First-principles data

gas-phase dissociation In(hmds) → In + hmds, hmds: bis(trimethylsilyl)amido | r2SCAN-D4//ωB97X-D3(BJ) (remark: not checked against measurements) | bond dissociation energy (BDE) at 0 K: 3.36 eV
the gas-phase dissociation Ni(acac)2 → Ni(acac) + acac, acac: acetylacetonato | B2GP-PLYP-D3(BJ)//ωB97X-D3(BJ) (remark: not checked against measurements; a ground state's spin is unsure) | bond dissociation energy (BDE) at 0 K: 3.24 eV
the gas-phase dissociation Ga(NH2)2 → Ga(NH2) + NH2 | PBE0-D3(BJ)//ωB97X-D3(BJ) (remark: not checked against measurements) | bond dissociation energy (BDE) at 0 K: 1.64 eV
the gas-phase dissociation AuCl(N2) → Au(N2) + Cl | r2SCAN-D4//ωB97X-D3(BJ) (remark: not checked against measurements; a ligand is only loosely held, with no true bond) | bond dissociation energy (BDE) at 0 K: 4.49 eV